Computed values

According to r²SCAN+rVV10, RbScSe2 (R-3m) has a heat of formation of -1.87 eV/atom.
According to DFT-r2SCAN, BePd2SiY (I4mm) has a heat of formation of -0.78 eV/atom.
According to DFT-r2SCAN, W3Re2B4C3 (P3m1) has a heat of formation of -0.24 eV/atom.
According to DFT-r2SCAN, BeO6PV (P1) has a heat of formation of -2.57 eV/atom.
At the r²SCAN+rVV10 level, As2Mn3 (P-3m1) shows a heat of formation of -0.40 eV/atom.
At the r²SCAN+rVV10 level, Cl6PtTl2 (Fm-3m) shows a heat of formation of -1.04 eV/atom.
At the DFT-r2SCAN level, B2LuRh3 (P6/mmm) shows a heat of formation of -0.76 eV/atom.
At the DFT-r2SCAN level, CaH7Rh (Cm) shows a heat of formation of -0.31 eV/atom.
According to DFT-r2SCAN, SiYbZn (P-6m2) has a heat of formation of -0.56 eV/atom.
According to r²SCAN+rVV10, K4P2Zn (R-3m) has a heat of formation of -0.52 eV/atom.
According to DFT-PBEsol, Cu3GaSe4 (P-4m2) has a heat of formation of -0.27 eV/atom.
According to DFT-PBEsol, YSn3Sb4 (Pm-3m) has a heat of formation of -0.23 eV/atom.
According to r²SCAN+rVV10, Cd2SeCl2 (P3m1) has a heat of formation of -1.00 eV/atom.
At the optB86b-vdW level, CsBr3F (P4/mmm) shows a heat of formation of -1.01 eV/atom.
At the r²SCAN+rVV10 level, RhTe2 (Pa-3) shows a heat of formation of -0.46 eV/atom.
At the r²SCAN+rVV10 level, Rb3InO3 (P63/m) shows a heat of formation of -1.42 eV/atom.
According to DFT-r2SCAN, As2BiTl3 (P3m1) has a heat of formation of 0.05 eV/atom.
According to DFT-r2SCAN, Mg3Pt3Sb2Sn (Imm2) has a heat of formation of -0.77 eV/atom.
According to r²SCAN+rVV10, CaMg5Sb4 (P-3m1) has a heat of formation of -0.68 eV/atom.
At the r²SCAN+rVV10 level, CaZnI (P-3m1) shows a heat of formation of -0.96 eV/atom.
According to r²SCAN+rVV10, CaIn5N2 (P-3m1) has a heat of formation of -0.36 eV/atom.
At the DFT-r2SCAN level, Nb2S4Sn (R-3m) shows a heat of formation of -1.08 eV/atom.
According to r²SCAN+D4, AlBr3Cl4Te (R3) has a heat of formation of -1.06 eV/atom.
At the DFT-r2SCAN level, Rh2YZn3 (Imma) (NM calculation) shows a heat of formation of -0.58 eV/atom.
According to r²SCAN+rVV10, Li2AgBiSe3 (P-1) has a heat of formation of -0.74 eV/atom.
At the DFT-PBEsol level, AlZn (P-6m2) shows a heat of formation of 0.04 eV/atom.
At the DFT-r2SCAN level, FGeHSe (P2_1) shows a heat of formation of -0.89 eV/atom.
According to DFT-PBEsol, CsGa2Ge3SnTe2 (Amm2) has a heat of formation of -0.26 eV/atom.
According to r²SCAN+rVV10, Al3Ca2Pt4Zn3 (P6/mmm) has a heat of formation of -0.80 eV/atom.
According to DFT-r2SCAN, Hf3NaP4 (R-3m) has a heat of formation of -1.19 eV/atom.
According to r²SCAN+rVV10, ZrTiAs (I4/mmm) has a heat of formation of -1.13 eV/atom.
According to DFT-r2SCAN, F6PbSn (R-3) has a heat of formation of -2.69 eV/atom.